MAX-phase Ti<sub>2</sub>GeC, crystal structure from r2SCAN / r2SCAN + SOC / ρ₀λ product along a (constant mean free path approximation): 11.4 ×10⁻¹⁶ Ω m² / ρλ along the c axis at constant λ: 16.4 ×10⁻¹⁶ Ω m² / ratio λ/⟨σ⟩ of mean free path to direction-averaged conductivity (constant λ): 12.7 ×10⁻¹⁶ Ω m²
reaction CH<sub>3</sub>C(O)OOH + Si(GeH<sub>3</sub>)<sub>3</sub>(SiH<sub>2</sub>OH) → CH<sub>3</sub>COOH + Si(GeH<sub>3</sub>)<sub>3</sub>(OSiH<sub>2</sub>OH) in aqueous solution, purely implicit solvation in pure water, undissociated molecules at 1 M / PBE0-D3(BJ)/SMD//B3LYP-D4 (remark: checked against only a few measurements) / free energy of reaction ΔG<sub>r</sub> (T = 25 °C): -477.1 kJ mol⁻¹